First-principles data

ordered Sc0.5In0.5N (Pmmn, orthorhombic) / SevenNet-0 (machine-learned potential) / bulk modulus: 165 GPa
CoNi3Si8 (Pmmm, orthorhombic), neutral Si vacancy (V_Si) (next to 4 Ni), periodic cell with 24 atoms / GGA-PBEsol / mean outward shift of the defect site's first shell of neighbours: 0.011 Å / largest shift of a host atom: 0.042 Å